* Rh4Mn3Ge [R-3m]: DFT (r2SCAN) formation energy per atom -0.35 eV per atom
* Sr2FeRuO6 [P1]: DFT (r2SCAN) atomic volume 12.0 Å^3/atom
* SrGeIrO6 [P312]: DFT (r2SCAN) mass per unit volume 6.16 g/cm³, energy above the lowest-energy combination of other phases 4 meV per atom, E_coh 5.03 eV per atom
* Cu8In6RhSnO16 [P1]: DFT (r2SCAN) formation energy per atom -1.15 eV per atom
* AlCuCs4Te4 [I222], (130) face: DFT (r2SCAN) surface energy σ 0.14 J/m2
* MoNa3N3 [Cc]: DFT (r2SCAN) formation energy per atom -0.51 eV per atom
* NaAlTe2 [C2/c]: DFT (r2SCAN) bulk elastic modulus 17 GPa
* AlMn2Ge2 [Cmmm]: DFT (r2SCAN) max. atomic moment 3.83 μB, magnetic polarization J 0.04 T, absolute value of the spin polarization at EF 12 %, energy by which FM order is favored over the best competing order -100 meV per magnetic atom